Calculated properties

HISS run on Ag₂GeTe₃ (Cmc2₁), (1 1 0) facet, 19.8 Å film finished: theoretical direct gap Eg,dir = 1.277 eV
HISS+SOC run on Ag₂HgGeSe₄ (I-42m), (1 0 0) facet, 8.8 Å film finished: theoretical direct gap Eg,dir = 1.250 eV
r²SCAN run on Pb₂CdSeTe₂ (P3m1), (11-20) facet, 10.9 Å film finished: theoretical direct gap Eg,dir = 1.317 eV
LDA run on ordered ReS₁.₅Se₀.₅ (P-1) finished: theoretical direct gap Eg,dir = 1.071 eV
rev-vdW-DF2 run on ordered W₀.₅Mo₀.₅SeTe (C2/m) finished: theoretical direct gap Eg,dir = 1.053 eV
HSE run on dicopper tin trisulfide (Cu₂SnS₃) (Fdd2), (0 1 0) facet, 17.1 Å film finished: theoretical direct gap Eg,dir = 0.834 eV
HISS run on InGaSe₃ (Cc), (0 1 0) facet, 17.9 Å film finished: theoretical direct gap Eg,dir = 2.331 eV
HSE run on ordered Cd₀.₆Zn₀.₄S (C2), (1 0 0) facet, 8.9 Å film finished: theoretical direct gap Eg,dir = 2.300 eV
HSE run on dicadmium stannate (Cd₂SnO₄) (C2/m) finished: theoretical direct gap Eg,dir = 1.984 eV
GGA-PBEsol run on CsO₃Cl (R3m), (11-20) facet, 9.5 Å film finished: theoretical direct gap Eg,dir = 5.276 eV
HSE run on SrInBF6 (P1) finished: theoretical direct gap Eg,dir = 3.884 eV
r²SCAN run on Mg₂AgGaSe₄ (I-42m), (1 0 0) facet, 8.9 Å film finished: theoretical direct gap Eg,dir = 1.661 eV
HSE run on Sr₂OsH₆ (Fm-3m), (1 1 0) facet, 8.0 Å film finished: theoretical direct gap Eg,dir = 2.475 eV
HISS+SOC run on ordered InAs₀.₂Sb₀.₈ (I-4), (1 0 0) facet, 5.1 Å film finished: theoretical direct gap Eg,dir = 0.912 eV
HSE run on ordered Ga₀.₂Al₀.₈N (Immm), (0 0 1) facet, 21.7 Å film finished: theoretical direct gap Eg,dir = 2.376 eV
MS2 run on Cd₂HgSe₂Te (Imm2) (remark: doubtful: the gap is so narrow that the bands may be crossed or inverted) finished: theoretical direct gap Eg,dir = 0.141 eV